Computed values

CsK3Ag2Sb2 in Pm by PBEsol => theoretical band gap 1.04 eV
TiPt2Ni in I-4m2 by PBEsol => product of resistivity and electron mean free path in the ab plane 17.74 10⁻¹⁶ Ω m², out-of-plane (c-axis) ρλ product 12.78 10⁻¹⁶ Ω m²
Sr2PbO4-type SnCd2O4 by evGW@r2SCAN => theoretical minimum vertical band gap 2.013 eV
ordered ZnGeP1.5Sb0.5 in C2 by LDA (remark: doubtful: it includes the strain energy of another functional's geometry) => heat of formation -0.11 eV/atom
TaAlBa2O6 in Fm-3m, +0.5% [001] uniaxial strain by r²SCAN => mean atomic volume 12.7 Å³ per atom
AlZn2PdBa in Imm2, external pressure of 2 GPa by r2SCAN+SOC => density of states within about 0.2 eV of the Fermi energy 0.460 states/eV per atom
HfNb2TaN4 in Pmm2, cell parameters taken from TaNb2VN4 by optB88-vdW => density of states within about 0.2 eV of the Fermi energy 0.370 states/eV per atom
ScCaSe2 in R-3m by SevenNet-l3i5 (machine-learned potential) => single-crystal elastic constant C44 40.99 GPa, Poisson's ratio from the Hill-averaged bulk and shear moduli 0.299, longitudinal sound speed in the polycrystalline material 4.898 km/s, transverse sound velocity vt of the polycrystalline aggregate 2.624 km/s, Debye characteristic temperature from elastic data 306.9 K
Ag2RbFrTe2 in P-3m1 by HSE06 => theoretical minimum vertical band gap 1.202 eV
Ag3AsSe4 in P-43m, under biaxial strain of -2.4% in the (111) plane, other dimensions fixed by HISS (remark: doubtful) => theoretical band gap 0.73 eV
VTaZn3O8 in Cmc2_1 by AK13 (remark: doubtful) => me* 5.15 m₀
CrMgF6 in R-3 by r2SCAN+rVV10 => magnetic moment 0.25 μ_B/atom
Zn3HgMg2Se6 in P3m1 by PBEsol => bulk elastic modulus 55 GPa
InSnF5 in Immm by PBEsol => lowest q = 0 optical phonon frequency ν_opt (minus sign if imaginary) 24.25 cm^-1, ε∞ (isotropic average) 2.841, long-wavelength index of refraction (isotropic average) 1.685
ordered Hg0.25Mg0.5Zn0.25Se0.25Te0.75 in Amm2 by vdW-DF3-opt1 (remark: doubtful: it includes the strain energy of another functional's geometry) => heat of formation -0.58 eV/atom
In3Cr2NbHf6 in Cmmm by LDA (remark: doubtful: it includes the strain energy of another functional's geometry) => Hf2CrIn–Hf2NbIn mixing energy (P4/mmm endmembers as reference) 19.28 meV atom⁻¹
PdRhAs in F-43m by PET-OMat-S (machine-learned potential) => lowest q = 0 optical phonon frequency ν_opt (minus sign if imaginary) 173.5 cm^-1
ZnLuLi in P-62m by SevenNet-l3i5 (machine-learned potential) => mean atomic volume 20.1 Å³ per atom
ordered In0.5Ga0.5P0.5Sb0.5 in P3m1, -2% equibiaxial strain in (0001) by MGGAC => density of states within about 0.2 eV of the Fermi energy 0.067 states/eV per atom
W3V2Ti2 in R-3m by r²SCAN => phonon-limited basal-plane resistivity at 300 K 34.06 μΩ·cm, c-axis resistivity due to electron-phonon scattering at 300 K 34.96 μΩ·cm, electron-phonon coupling strength λ 0.859, electronic mean free path ℓ at 300 K 2.219 nm
ordered Cs0.5Rb0.5LiS in P4mm by PBEsol+D4 => theoretical band gap 2.83 eV
AgPdZr4 in I422 by PBEsol => density of states within about 0.2 eV of the Fermi energy 1.081 states/eV per atom, G_VRH 20.55 GPa, polycrystalline Young's modulus (Hill) 58.46 GPa, single-crystal elastic constant C11 165.7 GPa, single-crystal elastic constant C12 118.0 GPa, single-crystal elastic constant C13 93.57 GPa
ordered Sr0.5Ca0.5S3 in P-4 by r²SCAN => density 3.083 g/cm3, nearest-neighbor distance averaged over all atoms 2.318 Å, cell parameter a 6.676 Å, cell length c 3.868 Å, Sr–neighbour distance averaged over the 12 closest atoms 3.245 Å, Ca–neighbour distance averaged over the 12 closest atoms 3.176 Å
AgMn2InTe4 in I-42m, +1.5% biaxial strain in the (001) plane by MACE-MPA-0+D3(BJ) (machine-learned potential) => mean atomic volume 32.3 Å³ per atom